Simulation summary

ZrSi2 (Cmcm), freestanding nanowire (growth direction [100], diameter 0.59 nm), 6 atoms per repeat, as Zr2Si4, 300 K, current along the wire; DFT (r2SCAN) (remark: not checked against measurements; magnetic here, unlike the bulk, perhaps spuriously); G_ball 1.56 G₀; ballistic Landauer conductance per cross-sectional area G/A 0.443 ×10¹⁵ S/m²; per-area ballistic conductance ratio (G/A)/(G/A)_bulk 1.33; conductivity ratio σ/σ_bulk assuming equal, constant relaxation times 1.09; majority-spin fraction of the ballistic conductance 35 %
OsSi (Pm-3m), free-standing 0.81 nm diameter [100] nanowire, 12 atoms per repeat, as Os6Si6, 300 K, current along the wire; RPBE on rescaled r2SCAN geometries (remark: not checked against measurements; functionals differ widely on its moments; its moments gain little, and may vanish with more k-points); G_ball 6.21 G₀; ballistic Landauer conductance per cross-sectional area G/A 0.909 ×10¹⁵ S/m²; per-area ballistic conductance ratio (G/A)/(G/A)_bulk 1.99; conductivity ratio σ/σ_bulk assuming equal, constant relaxation times 0.543
Ta2N (P-3m1), freestanding nanowire (growth direction [0001], diameter 0.46 nm), 6 atoms per repeat, as Ta4N2, 300 K, current along the wire; DFT (r2SCAN) (remark: not checked against measurements; magnetic here, unlike the bulk, perhaps spuriously; another spin state competes); ballistic conductance for a Fermi level shift of -0.2 eV 1.09 G₀; ballistic conductance for a Fermi level shift of -0.1 eV 1.71 G₀; ballistic conductance for a Fermi level shift of +0.1 eV 1.49 G₀; ballistic conductance for a Fermi level shift of +0.2 eV 1.30 G₀
TiSi2 (Cmcm), freestanding nanowire (growth direction [100], diameter 0.78 nm), 12 atoms per repeat, as Ti4Si8, 300 K, current along the wire; RPBE on rescaled r2SCAN geometries (remark: not checked against measurements); G_ball 3.16 G₀; ballistic Landauer conductance per cross-sectional area G/A 0.498 ×10¹⁵ S/m²; per-area ballistic conductance ratio (G/A)/(G/A)_bulk 1.40; conductivity ratio σ/σ_bulk assuming equal, constant relaxation times 0.990; majority-spin fraction of the ballistic conductance 39 %
Pt2Al3 (P-3m1), freestanding nanowire (growth direction [2-1-10], diameter 0.98 nm), 20 atoms per repeat, as Al12Pt8, 300 K, current along the wire; PBEsol + non-self-consistent spin-orbit coupling on rescaled r2SCAN geometries (remark: not checked against measurements; partly reconstructed from the ideal cut); G_ball 7.08 G₀; ballistic Landauer conductance per cross-sectional area G/A 0.727 ×10¹⁵ S/m²; per-area ballistic conductance ratio (G/A)/(G/A)_bulk 1.52; conductivity ratio σ/σ_bulk assuming equal, constant relaxation times 0.821
Mo3Al (Pm-3n), free-standing 0.42 nm diameter [111] nanowire, 8 atoms per repeat, as Al2Mo6, 300 K, current along the wire; PBEsol on rescaled r2SCAN geometries (remark: not checked against measurements; partly reconstructed from the ideal cut; very sensitive to the Fermi level); ballistic conductance for a Fermi level shift of -0.2 eV 1.14 G₀; ballistic conductance for a Fermi level shift of +0.2 eV 1.24 G₀
Pd2Al3 (P-3m1), freestanding nanowire (growth direction [2-1-10], diameter 1.2 nm), 30 atoms per repeat, as Al18Pd12, 300 K, current along the wire; RPBE on rescaled r2SCAN geometries (remark: not checked against measurements); G_ball 6.68 G₀; ballistic Landauer conductance per cross-sectional area G/A 0.445 ×10¹⁵ S/m²; per-area ballistic conductance ratio (G/A)/(G/A)_bulk 0.816; conductivity ratio σ/σ_bulk assuming equal, constant relaxation times 0.469